Calculated properties

According to rev-vdW-DF2, the band of the O-H stretch of weakly hydrogen-bonded OH bonded to Si (the higher in wavenumber of 2 such; 2 modes per cell) at the reacting site before the step O-H* + Ru(EtCp)(dmpd) → O-Ru(EtCp)* + Hdmpd (dmpd = 2,4-dimethylpentadienyl) on α-cristobalite SiO2(101) with 4.9 single silanols per nm² (1.6 nm² cell) (remark: not checked against measurements) has an out-of-plane IR intensity per cell of 6.0 km/mol.

According to r²SCAN on HSE06 geometries, the lanthanum-fluorine pair (LaHf–FO) in ZrHfO4 (space group Pc) (polar orthorhombic phase, Hf and Zr in alternate (001) planes, charge +1, spin 1/2, on the O site with 1 Hf and 2 Zr at a mean 2.11 Å, about C1 symmetry, nucleus: La with 7 O at 2.29 to 2.98 Å and 1 F at 2.45 Å, part of the defect, 2.32 Å from the atom with the most spin) (remark: a lower, rearranged state exists; the isotropic part lacks core polarization) has an isotropic part of the ¹³⁹La hyperfine tensor of 117 MHz and an anisotropic ¹³⁹La hyperfine coupling constant b (A∥ = a + 2b) of 50.6 MHz.

At the HSE06 level, the copper-barium pair (Cu(i)–Ba(Hf)) in m-HfO2 (charge +1, spin 1, about C1 symmetry, nucleus: O with 1 O at 2.04 Å and 4 Hf at 2.14 to 2.75 Å, 4.88 Å from the atom with the most spin) shows a principal component of A(¹⁷O) with the smallest absolute value of 0.95 MHz, a ¹⁷O HFC principal value Aii (second largest in magnitude) of 1.85 MHz, a ¹⁷O principal hyperfine coupling constant (largest in magnitude) of -127 MHz and a core spin-polarisation contribution to A_iso(¹⁷O) of 36.8 MHz.

At the PBEsol on HSE06 geometries level, the vacancy-indium pair (VGa–InGa) in GaN (charge -2, spin 1/2, about Cs symmetry, nucleus: In with 4 N at 2.07 to 2.17 Å, part of the defect, 2.07 Å from the atom with the most spin) (remark: the isotropic part lacks core polarization) shows an isotropic hyperfine coupling constant a_iso for ¹¹⁵In of -126 MHz and an anisotropic ¹¹⁵In hyperfine interaction constant b (A∥ = a + 2b) of -1.12 MHz.

At the r²SCAN level, a Zn atom (bonded to 4 O; 3.67 Å from the defect) at an O vacancy holding one H (charge +1; as H on metal; the missing O was bonded to 1 In and 3 Zn; nearest metals Zn at 1.7 Å, Zn at 2.0 Å, Zn at 2.3 Å, In at 2.8 Å and In at 3.1 Å) in a-In-Zn-O (cation ratio In:Zn = 1:2) (remark: not checked against measurements; a learned potential made the glass; includes a lasting rearrangement of the glass; without the cell's charged background, about 0.2 eV higher per unit of positive charge; with the core hole its sign may differ) shows an initial-state Zn 1s core-level binding energy shift relative to the Zn average in the defect-free film of 0.10 eV and a Zn 1s binding energy shift in the initial-state approximation, relative to the same atom without the defect of 0.07 eV.

At the RPBE//rev-vdW-DF2 level, Ti(N(CH3)2)2Cl2 adsorbed on Al-terminated Al3Ti(110) precovered with 17.1 H per nm² (lateral cell area: 1.4 nm²) (remark: the same calculation in rev-vdW-DF2 missed its lab check on clean surfaces; the layer rearranges into a higher form than its reference, and a lower one may exist; the search may have missed a lower arrangement of the layer) shows a surface binding energy of the adsorbate, Eb (negative if bound) of 0.51 eV and a ΔE_ads relative to the clean surface (positive = weaker adsorption) of 0.67 eV.

At the r²SCAN level, an ordered alloy with Sb on 1 of 16 Cu sites in Cu (space group Fm-3m) (Cu15Sb (neutral, Im-3m), loaded in tension along [110] with the transverse and shear stresses relaxed) (remark: not checked against measurements; earlier instabilities weren't tested) shows a tensile σ_ideal (first true-stress peak) of 4.02 GPa, an engineering tensile strain at peak stress of 7.5 % and a relative change in ideal tensile strength (ITS) compared with the undoped material of -26.1 %.

According to LAK with a full core hole on r²SCAN geometries, an O atom (neighbours Zn at 1.90 Å (which has 4 O), Zn at 1.92 Å (4 O), Zn at 1.97 Å (4 O), Zn at 2.05 Å (4 O)) in a-InGaZnO (In:Ga:Zn = 1:1:2) (quenched structure 5, no defects, broadening of 1 eV, energy axis shifted so the ZnO peak matches experiment) (remark: not checked against measurements; a learned potential made the glass) has an O K-edge absorption cross section at the 1st of 3 peaks of 1.02 Mb, a cross section at the 2nd of 3 maxima in the O K-edge NEXAFS of 0.91 Mb and an oxygen K-edge X-ray absorption cross section at peak 3 of 3 of 0.47 Mb.

According to r²SCAN, an O atom (of a hydroxyl; neighbours In at 2.22 Å (which has 5 O), Ga at 2.22 Å (6 O), In at 2.43 Å (6 O); H at 0.971 Å; 0.97 Å from the defect) at interstitial H (charge +1; as a hydroxyl; nearest metals In at 2.6 Å, Ga at 2.6 Å, In at 2.7 Å, In at 2.8 Å and In at 3.5 Å) in a-In-Ga-O (cation ratio In:Ga = 2:1) (remark: not checked against measurements; a learned potential made the glass; without the cell's charged background, about 0.2 eV higher per unit of positive charge; with the core hole its sign may differ) has an initial-state O 1s core-level binding energy shift relative to the O average in the defect-free film of 0.95 eV and an O 1s binding energy shift in the initial-state approximation, relative to the same atom without the defect of 1.40 eV.

According to LAK on r²SCAN geometries, an O atom (bonded to 1 In, 1 Ga and 1 Zn; to 1 In, 1 Ga and 2 Zn without the defect; 2.28 Å from the defect) at an O vacancy holding one H (charge +1; as H on metal; the missing O was bonded to 1 In, 1 Ga and 2 Zn; nearest metals Zn at 1.9 Å, Zn at 2.0 Å, Ga at 2.4 Å, In at 2.4 Å and Zn at 2.9 Å) in a-InGaZnO (In:Ga:Zn = 1:3:6) (remark: such values missed their lab check; a learned potential made the glass) has a ¹⁷O quadrupolar coupling constant C_Q of 4.85 MHz.

According to rev-vdW-DF2, CH2NC* on Si-precovered Ni-terminated δ-Ni2Si(100) (cell axes ordered b < a < c, 15.3 Si per nm²) (lateral cell area: 1.05 nm²) has a Bader net charge Q_ads of -1.82 e, an adsorption-induced work function shift Δφ of 0.04 eV and a maximum harmonic vibrational wavenumber of the adsorbate of 2998 1/cm.

At the r²SCAN level, interstitial P in TiAlN2 (space group I41/amd) (P takes a site of N and pushes that atom out, under 1 bar of P2, if no compound forms) (remark: not checked against measurements; the small cell strains the interstitial, raising its energy) shows a log₁₀ ceq (dissolved P atoms per host atom, T = 100 °C) of -96.1, a log₁₀ ceq (dissolved P atoms per host atom, T = 400 °C) of -55.5 and a log₁₀ ceq (dissolved P atoms per host atom, T = 800 °C) of -36.6.